Simulation summary

compound & case & theory & remark & result \\
\hline
decomposition of surface-bound SiH$_{2}$CH$_{3}$ to surface-bound SiHCH$_{3}$ and hydrogen adatom on W(110) & - & harmonic transition-state theory on RPBE//rev-vdW-DF2 & - & log10 of the reverse reaction rate per site in s⁻¹ at unit coverages and 300 °C 8.9 \\
dissociation step *Ir(C₂H₄)Cl₂ → *IrCl₂ + *C₂H₄ on the (111) facet of Ir & - & harmonic transition-state theory on RPBE//rev-vdW-DF2 & a bond is so stretched that an adsorbate may be little more than its pieces & log10 of the reverse reaction rate per site in s⁻¹ at unit coverages and 300 °C 5.9 \\
the reaction Ta(N(CH3)2)5* + H* → Ta(N(CH3)2)4* + HN(CH3)2* on Al-terminated Al3Ta(110) & - & harmonic transition-state theory on optB88-vdW//rev-vdW-DF2 & the same calculation in rev-vdW-DF2 missed its lab check on barriers; the saddle is only one stage's, and another may be higher; DFT didn't follow the whole path & log10 of the reverse reaction rate per site in s⁻¹ at unit coverages and 300 °C -4.9 \\
reaction SiH4* → SiH3* + H* on Si-terminated tetragonal MoSi2(112) precovered with 4.0 N(CH3)2 per nm² & slab area 1.24 × 10⁻¹⁴ cm² per cell & harmonic transition-state theory on RPBE//rev-vdW-DF2 & an adsorbed state may be short-lived; the saddle has no imaginary mode on a rigid slab & log10 of the reverse reaction rate per site in s⁻¹ at unit coverages and 300 °C 0.3 \\
the reaction BBr2* → BBr* + Br* on Mo(110) & - & harmonic transition-state theory on r²SCAN+rVV10//rev-vdW-DF2 & the same calculation in rev-vdW-DF2 missed its lab check on barriers; no saddle, as the path falls straight to the products; a reactant or product has no intact minimum & log10 of the reverse reaction rate per site in s⁻¹ at unit coverages and 300 °C 2.8 \\
reaction Rh(C2H4)2(Cp)* → Rh(C2H4)(Cp)* + C2H4* on Al/Rh-terminated RhAl(110) & - & harmonic transition-state theory on RPBE//rev-vdW-DF2 & only an estimate, as no saddle converged & log10 of the reverse reaction rate per site in s⁻¹ at unit coverages and 300 °C -2.1; log10 γ at 300 °C, γ = reaction probability per gas-surface collision -16.5 \\
the reaction Mo(N(CH3)2)(NH)* → Mo(HN(CH3)2)N* on Mo/N-terminated β-Mo2N(001) & - & harmonic transition-state theory on RPBE//rev-vdW-DF2 & the program warned about an electronic state & common logarithm of the rate constant of the back reaction in s⁻¹ at 300 °C 4.0 \\
reaction CH3* → CH2* + H* on Al-terminated RuAl(100) precovered with 5.6 CH3 per nm² & slab area 1.07 × 10⁻¹⁴ cm² per cell & harmonic transition-state theory on rev-vdW-DF2 & this method missed its lab check on clean surfaces' barriers & log10 of the reverse reaction rate per site in s⁻¹ at unit coverages and 300 °C 4.7 \\
reaction Cu(hfac)* + H* → Cu* + Hhfac* on Al-terminated θ-CuAl2(001) & Hhfac: hexafluoroacetylacetone (enol), hfac: hexafluoroacetylacetonate & harmonic transition-state theory on RPBE//rev-vdW-DF2 & the surface itself rearranges; a lower path, on which other bonds change too, may exist & log10 of the reverse reaction rate per site in s⁻¹ at unit coverages and 300 °C 5.2 \\
reaction Rh(C2H4)2(Cp)* → Rh(C2H4)(Cp)* + C2H4* on Rh(111) & - & harmonic transition-state theory on RPBE//rev-vdW-DF2 & a lower path, on which other bonds change too, may exist & log10 of the reverse reaction rate per site in s⁻¹ at unit coverages and 300 °C -6.4; log10 γ at 300 °C, γ = reaction probability per gas-surface collision -19.4 \\
reaction Al(iPr-amd)Cl* → AlCl* + iPr-amd* on Al/Co-terminated CoAl(110) & iPr-amd: N,N'-diisopropylacetamidinate & harmonic transition-state theory on r²SCAN+rVV10//rev-vdW-DF2 & the same calculation in rev-vdW-DF2 missed its lab check on barriers; the slab's lower magnetic state isn't used & log10 of the reverse reaction rate per site in s⁻¹ at unit coverages and 300 °C 7.9 \\
RuCl₂(CO)₂(ads) → RuCl₂(CO)(ads) + CO(ads) on O-covered Ru(0001), initial O coverage 9.8 atoms nm⁻² & slab cell with a surface area of 1.02 nm² & harmonic transition-state theory on optB88-vdW//rev-vdW-DF2 & the same calculation in rev-vdW-DF2 missed its lab check on clean surfaces' barriers; the layer rearranges into a higher form than its reference, and a lower one may exist; the barrier may be too high, as the path starts above the reactants' lowest state & log10 of the reverse reaction rate per site in s⁻¹ at unit coverages and 300 °C 2.0 \\
dissociation step *Al(CH$_{3}$)$_{3}$ → *Al(CH$_{3}$)$_{2}$ + *CH$_{3}$ on the (0001) facet of Co & - & harmonic transition-state theory on optB88-vdW//rev-vdW-DF2 & the same calculation in rev-vdW-DF2 missed its lab check on barriers; it probably has a faster way to split; no saddle, as the path falls straight to the products; a reactant or product has no intact minimum & log10 of the reverse reaction rate per site in s⁻¹ at unit coverages and 300 °C 9.1 \\
surface reaction SiFI* → SiF* + I* on the Ni-terminated δ-Ni$_{2}$Si(100) surface (axes b < a < c) & - & harmonic transition-state theory on rev-vdW-DF2 & this method missed its lab check on barriers; the saddle is mainly another motion than the bond's breaking & log10 of the reverse reaction rate per site in s⁻¹ at unit coverages and 300 °C 8.2 \\
splitting of cyclo[CH(SiCl$_{2}$)CHCHCHCH]* into cyclopentadienyl* and SiCl$_{2}$* on C54-type TiSi$_{2}$(111) with Si termination & - & harmonic transition-state theory on optB88-vdW//rev-vdW-DF2 & the same calculation in rev-vdW-DF2 missed its lab check on barriers; the surface itself rearranges & log10 of the reverse reaction rate per site in s⁻¹ at unit coverages and 300 °C 8.6 \\
reaction cyclo[C(CCH2)CCHCHCH]* → cyclo[C(C)CCHCHCH]* + CH2* on Ni/Si-terminated NiSi(111) & - & harmonic transition-state theory on r²SCAN+rVV10//rev-vdW-DF2 & the same calculation in rev-vdW-DF2 missed its lab check on barriers; the surface itself rearranges; the barrier may be too low, as DFT didn't follow the whole path & log10 of the reverse reaction rate per site in s⁻¹ at unit coverages and 300 °C -1.9 \\
reaction Pt(CH3)3(Cp)* → Pt(CH2)(CH3)2(Cp)* + H* on Si-terminated PtSi(011) (axes b < a < c) & - & harmonic transition-state theory on RPBE//rev-vdW-DF2 & - & log10 of the reverse reaction rate per site in s⁻¹ at unit coverages and 300 °C -11.1; log10 γ at 300 °C, γ = reaction probability per gas-surface collision -18.2 \\
elementary step SiBrCl$_{3}$* + * → SiCl$_{3}$* + Br* on Mo$_{3}$Si(110) with Si termination & - & harmonic transition-state theory on optB88-vdW//rev-vdW-DF2 & the same calculation in rev-vdW-DF2 missed its lab check on barriers; DFT didn't follow the whole path & log10 of the reverse reaction rate per site in s⁻¹ at unit coverages and 300 °C -1.1; log10 γ at 300 °C, γ = reaction probability per gas-surface collision -1.2 \\
reaction Ti(CH3CH(CH2)CH3)CpCl2* + H* → TiCpCl2* + CH3CH(CH3)CH3* on Al-terminated γ-TiAl(110) & - & harmonic transition-state theory on r²SCAN+rVV10//rev-vdW-DF2 & the same calculation in rev-vdW-DF2 missed its lab check on barriers; the energy of spin polarization is rev-vdW-DF2's; the barrier may be far too high, as the path may not begin at the reactant's lowest pose; the slab's lower magnetic state isn't used & log10 of the reverse reaction rate per site in s⁻¹ at unit coverages and 300 °C -7.9 \\
Si$_{2}$H$_{6}$(ads) → 2 SiH$_{3}$(ads) on Mo$_{5}$Si$_{3}$(110) with Si termination & - & harmonic transition-state theory on rev-vdW-DF2 & this method missed its lab check on barriers; it probably has a faster way to split; a reactant or product has no intact minimum & log10 of the reverse reaction rate per site in s⁻¹ at unit coverages and 300 °C -2.3 \\
the reaction Co(CH3N(CH3)CH2CHN(CH3)CH3)Cl2* → CoCl2* + CH3N(CH3)CH2CHN(CH3)CH3* on Si-terminated CoSi2(111) & - & harmonic transition-state theory on rev-vdW-DF2 & this method missed its lab check on barriers; the barrier may be far too high, as the path may not begin at the reactant's lowest pose; no saddle was found on the path & log10 of the reverse reaction rate per site in s⁻¹ at unit coverages and 300 °C 3.9 \\
the reaction Si3H8* → SiH3SiH2* + SiH3* on Si-terminated IrSi(011) (axes b < a < c) & - & harmonic transition-state theory on rev-vdW-DF2 & this method missed its lab check on barriers; an adsorbate has partly split; it probably has a faster way to split; only an estimate, as no saddle converged & log10 of the reverse reaction rate per site in s⁻¹ at unit coverages and 300 °C -11.9 \\
the reaction NbCp(CO)4* → Nb(CO)4* + (Cp)* on Si-terminated NbSi2(10-12) & - & harmonic transition-state theory on r²SCAN+rVV10//rev-vdW-DF2 & the same calculation in rev-vdW-DF2 missed its lab check on barriers; the surface itself rearranges; the barrier may be far too high, as the path may not begin at the reactant's lowest pose & log10 of the reverse reaction rate per site in s⁻¹ at unit coverages and 300 °C -4.0 \\
the reaction CH2OH* → CHOH* + H* on Si-terminated TaSi2(10-12) & - & harmonic transition-state theory on r²SCAN+rVV10//rev-vdW-DF2 & the same calculation in rev-vdW-DF2 missed its lab check on barriers; the surface itself rearranges & log10 of the reverse reaction rate per site in s⁻¹ at unit coverages and 300 °C 6.2 \\